r2SCAN+rVV10 gives the reaction MoO2Cl2 → MoO2Cl2* (in which the surface's Ge-Ge bond parts) on Ge(100)-(2×1), with one H on each dimer atom (1.28 nm² cell) a d_TS(O–Ge) of the bond formed in the reaction of 1.97 Å, a Ge-Ge separation in the transition state, bond broken in the reaction of 3.15 Å and a lower bound on the magnitude of the imaginary vibrational frequency at the transition state of 125 cm^-1.